Computed values

Formula & Case & Theory & Remark & Result \\
\hline
SiO$_{2}$/Si(111) abrupt interface with N substituted for Si & areal density 1.95 × 10¹⁴ cm⁻² & DFT-r2SCAN & another sort of site lies lower; energies inside the oxide are probably several eV too high; an idealized interface; this method failed its lab check & energy relative to the main interface site (in place of Si, in the interior of Si) 1.05 eV; energy relative to the main interface site (as an interstitial, in the interior of Si) 0.78 eV; energy relative to the main interface site (in place of Si, in the sixth atomic layer of Si) 0.97 eV; energy relative to the main interface site (in place of Si, in the third atomic layer of Si) 0.75 eV; energy relative to the main interface site (in place of Si, in the second atomic layer of Si) 0.00 eV; energy relative to the main interface site (in place of Si, in the first atomic layer of Si) 1.83 eV \\
F as an interstitial at the interface of NiGe(101) on Ge(111) & 1.79×10¹⁴ per cm² & DFT-r2SCAN & another sort of site lies lower; an idealized interface; this method failed its lab check & energy relative to the main interface site (as an interstitial, in the interior of Ge) 1.64 eV; energy relative to the main interface site (as an interstitial, in the interface) 0.00 eV; energy relative to the main interface site (in place of Ge, in the first atomic layer of NiGe) 0.15 eV; energy relative to the main interface site (in place of Ge, in the interior of NiGe) 2.42 eV; energy relative to the main interface site (as an interstitial, in the interior of NiGe) 2.78 eV; energy relative to the main interface site (in place of Ni, in the interior of NiGe) 2.39 eV \\
beryllium substituted for germanium or silicon at the interface of Si$_{0.5}$Ge$_{0.5}$ grown on Si(111) & areal density 1.95 × 10¹⁴ cm⁻² & DFT-HSE06 & the alloy is an ordered stand-in & energy relative to the main interface site (in place of Si, in the interior of Si) 0.65 eV; energy relative to the main interface site (in place of Si, in the second atomic layer of Si0.5Ge0.5) 0.00 eV; energy relative to the main interface site (in place of Si, in the interior of Si0.5Ge0.5) -0.06 eV \\
interstitial Cl at the In$_{0.5}$Ga$_{0.5}$P/GaAs(001) interface & areal density 1.56 × 10¹⁴ cm⁻² & DFT-r2SCAN & - & energy relative to the main interface site (as an interstitial, in the interior of GaAs) 0.48 eV; energy relative to the main interface site (as an interstitial, in the interface) 0.00 eV; energy relative to the main interface site (as an interstitial, in the interior of In0.5Ga0.5P) -0.10 eV \\
Cl_i at the GeO$_{2}$/Ge(111) heterointerface & areal density 1.79 × 10¹⁴ cm⁻² & DFT-HSE06 & another sort of site lies lower; a nearly equal site gives another shift; energies inside the insulator are largely the cost of charging the slab; an idealized interface; this method failed its lab check & energy relative to the main interface site (as an interstitial, in the interior of Ge) 1.52 eV; energy relative to the main interface site (as an interstitial, in the interface) -0.04 eV; energy relative to the main interface site (in place of O, in the interface) -0.51 eV \\
H in an interfacial interstitial site of the Ge-on-Si(001) heterostructure & areal density 1.69 × 10¹⁴ cm⁻² & DFT-HSE06 & - & energy relative to the main interface site (as an interstitial, in the interior of Si) 0.09 eV; energy relative to the main interface site (as an interstitial, in the interface) 0.00 eV; energy relative to the main interface site (as an interstitial, in the interior of Ge) 0.25 eV \\
hydrogen interstitial at the interface between type-A NiSi$_{2}$(111) and Si(111) & areal density 1.95 × 10¹⁴ cm⁻² & DFT-r2SCAN & another sort of site lies lower; an idealized interface; this method failed its lab check & energy relative to the main interface site (as an interstitial, in the interior of Si) 1.35 eV; energy relative to the main interface site (as an interstitial, in the interface) 0.00 eV; energy relative to the main interface site (as an interstitial, in the interior of NiSi2) 1.45 eV; energy relative to the main interface site (in place of Si, in the interior of NiSi2) 0.62 eV \\
Sb segregated at the SiO$_{2}$/Si(110) interface on the Si site, graded interface model & areal density 1.59 × 10¹⁴ cm⁻² & DFT-r2SCAN & another sort of site lies lower; a nearly equal site gives another shift; energies inside the oxide are probably several eV too high; an idealized interface; this method failed its lab check & energy relative to the main interface site (in place of Si, in the interior of Si) 0.10 eV; energy relative to the main interface site (in place of Si, in the fifth atomic layer of Si) 0.12 eV; energy relative to the main interface site (in place of Si, in the second atomic layer of Si) 0.00 eV; energy relative to the main interface site (in place of Si, in the first atomic layer of Si) 1.08 eV; energy relative to the main interface site (in place of O, in the interface) -0.12 eV; energy relative to the main interface site (in place of O, in the interior of SiO2) 1.20 eV \\
zinc sitting on aluminum or gallium sites where the Al$_{0.25}$Ga$_{0.75}$N layer meets the underlying GaN(0001) & areal density 2.85 × 10¹⁴ cm⁻² & DFT-r2SCAN & - & energy relative to the main interface site (in place of Ga, in the interior of GaN) 0.00 eV; energy relative to the main interface site (in place of Ga, in the fifth atomic layer of GaN) 0.00 eV; energy relative to the main interface site (in place of Ga, in the third atomic layer of GaN) 0.00 eV; energy relative to the main interface site (in place of Ga, in the first atomic layer of GaN) 0.01 eV; energy relative to the main interface site (in place of Al, in the second atomic layer of Al0.25Ga0.75N) 0.03 eV; energy relative to the main interface site (in place of Ga, in the interior of Al0.25Ga0.75N) 0.09 eV \\
interstitial H at the Mo(110)/4H-SiC(0001) interface & areal density 1.22 × 10¹⁴ cm⁻² & DFT-HSE06 & the contact is strongly strained; a lone dopant may differ; an idealized interface; the same calculation in r2SCAN failed its lab check on Si and Ge & energy relative to the main interface site (as an interstitial, in the interior of 4H-SiC) 2.96 eV; energy relative to the main interface site (as an interstitial, in the interface) 0.00 eV; energy relative to the main interface site (as an interstitial, in the interior of Mo) 0.90 eV \\
P substituting for Ge at the interface between GaAs and the Ge(001) substrate & areal density 1.55 × 10¹⁴ cm⁻² & DFT-HSE06 & - & energy relative to the main interface site (in place of Ge, in the interior of Ge) 0.17 eV; energy relative to the main interface site (in place of Ge, in the second atomic layer of Ge) 0.00 eV \\
Ru in place of Ni at the interface of NiSi(010) on Si(001) & 1.69×10¹⁴ per cm² & DFT-r2SCAN & an idealized interface; this method failed its lab check & energy relative to the main interface site (in place of Si, in the interior of Si) 2.45 eV; energy relative to the main interface site (in place of Ni, in the second atomic layer of NiSi) 0.00 eV; energy relative to the main interface site (in place of Ni, in the third atomic layer of NiSi) 0.18 eV; energy relative to the main interface site (in place of Ni, in the interior of NiSi) 0.35 eV \\